* Mg2ZrSnO6 in R3, neutral Mg vacancy (V_Mg) (site 1 of 2), relative to the pure elements, supercell of 40 atoms: HSE06 (remark: doubtful: it includes the strain energy of another functional's geometry) formation energy 10.04 eV
* Fe3Ni5 in Cmmm: mTASK calculated band gap 0.00 eV